Calculated properties

Zr(NMe2)4 adsorbed on GaN(0001), with OH on three in four of the top Ga atoms and H2O on the rest, coverage 0.95 per nm², reacted: ZrC8H26N4 (with H2 from the surface, on O) / rev-vdW-DF2//r²SCAN+rVV10 (remark: not checked against measurements; the slab has an unscreened polarization field; the surface is metastable, as it has a lower form; other products may be lower) / E$_{ads}$ for reactive adsorption from the gas phase (negative if exothermic) -2.78 eV